Simulation summary

Formula, System, Theory, Remark, Position of the 0/-2 charge transition level relative to the valence-band maximum of 4H-SiC [eV]
"interstitial O near the interface of SiO2 with the polar 4H-SiC faces, (0001) and (000-1)", "4.6 Å into the 4H-SiC from interface 1, the Si face, (0001), of 4H-SiC against SiO2, bonded to 1 C + 1 Si at charge 0, bonded to 3 Si at charge -2", HISS, one site in one model; the same calculation in HSE06 missed its lab check, 3.32